crystal & space group & system & functional & remark & result & lab value \\
\hline
iron cobalt oxide (Fe2CoO3) & I4/mmm, no. 139 & - & DFT (PBEsol) & doubtful & magnetization M 1.8 μ_B/atom & - \\
BaZrP2O8 & P-3m1, no. 164 & silicon incorporated on the phosphorus sublattice (SiP), 1 in every 6 substituted & PET-OMat-S (machine-learned potential) & - & energy of substitution 0.7 eV & - \\
gallium aluminum oxide (GaAlO3) & R3c, no. 161 & (11-20) surface plane, thickness t = 9.8 Å & DFT (PBE) & doubtful: it includes the strain energy of another functional's geometry & γ_surf 1.6 J/m² & - \\
NbWSe3Te & P3m1, no. 156 & neutral niobium antisite on the tellurium site (NbTe), cell size N_atoms = 24 & DFT-LDA & - & electronic density of states near the Fermi level (within about 0.4 eV) 0.309 states/eV per atom & - \\
Mg3ZnCd2Te6 & Cm & (010) surface, 13.6 Å film & DFT (PBEsol) & - & computed Eg (direct) 1.766 eV & - \\
SnSi3 & P3 & - & DFT-LDA & doubtful: it includes the strain energy of another functional's geometry & formation enthalpy 0.1 eV per atom & - \\
thallium oxide (Tl2O3) & R-3c, no. 167 & - & DFT (PBE) & - & lattice parameter a 5.857 Å; length of lattice vector c 15.22 Å & - \\
Bi2Te3-type In2Te3(11-20) surface & - & thickness t = 6.4 Å & DFT (PBEsol) & - & electronic density of states near the Fermi level (within about 0.2 eV) 0.346 states/eV per atom & - \\
Li3SbS3 & R-3, no. 148 & - & DFT (PBE) & - & formation enthalpy -1.0 eV per atom & - \\
intermetallic TiCoCu2(110) surface & Pmmm, no. 47 & thickness t = 8.7 Å & DFT (PBE) & - & electron work function 4.5 eV & - \\
lead tin selenide (Pb2SnSe3) & P-3m1, no. 164 & neutral tin vacancy (VSn), cell size N_atoms = 24 & DFT (PBE) & - & computed energy separation between the highest filled and lowest empty states 0.000 eV & - \\
bcc Fe & Im-3m & - & DFT (PBEsol) & - & magnetization M 2.1 μ_B/atom & saturation moment per atom 2.2 μB (bulk) \\
chalcopyrite CuGaTe2 & I-42d & (110) surface, 6.4 Å film & DFT (PBEsol) & - & valence band maximum below the vacuum level 4.9 eV & - \\
bismoclite (BiOCl) & - & two-dimensional crystal, 2-layer & PBE+D3(BJ) & - & average nearest-neighbour interatomic distance 2.574 Å; distance between the outermost atomic planes 12.77 Å; mean interlayer spacing ⟨d⟩ 7.438 Å & - \\
HfSiO4(010) surface & Cmmm, no. 65 & thickness t = 6.5 Å & DFT (PBE) & doubtful: it includes the strain energy of another functional's geometry & γ_surf 1.0 J/m² & - \\
copper silver bromide (CuAgBr2) & P-4m2, no. 115 & - & vdW-DF-cx & doubtful: the cell and its end members may not have kept one structure & ΔH_mix relative to AgBr (F-43m) and CuBr (F-43m) 2.826 meV/atom & - \\